When a surface Hf atom (bonded to 5 O, and to O of the adsorbate; 0.9 Å below the adsorbate-free surface's top heavy atom) beside reacted acetic acid (split into C2H3O (on Hf and O) and OH (on Hf)) on pristine (001) facet of m-HfO$_{2}$ (coverage 0.95 per nm²) is calculated with r2SCAN ΔSCF on r2SCAN+rVV10 geometries (remark: its lab check passed, but had no case like this; the surface is metastable, as it has a lower form; its calibration, in a metal, may not carry over; other products may be lower; less sure for a transition metal in a compound), the Hf 4f7/2 binding energy (referenced to the vacuum level of the adsorbate-free surface, calibrated to one measured line) is 22.00 eV.
When a Hf atom (in C3H9HfNO; bonded to O and N, and to 2 O of the surface) of the adsorbed product of the step (O)2Hf(NEtMe)2* + H2O → (O)2Hf(NEtMe)(OH)* + HNEtMe (earlier: Hf(NEtMe)4 binds at O-H and loses NEtMe as HNEtMe, then the grafted group loses NEtMe as HNEtMe to another O-H) on amorphous SiO$_{2}$ with a surface OH density of 4.1 nm⁻² (coverage 0.69 per nm²) is calculated with r2SCAN ΔSCF on r2SCAN+rVV10 geometries (remark: its lab check passed, but had no case like this; one small patch, and a learned potential made the glass; the surface is metastable, as it has a lower form; its calibration, in a metal, may not carry over; the product may have lower forms; less sure for a transition metal in a compound), the Hf 4f7/2 binding energy (referenced to the vacuum level of the adsorbate-free surface, calibrated to one measured line) is 22.10 eV.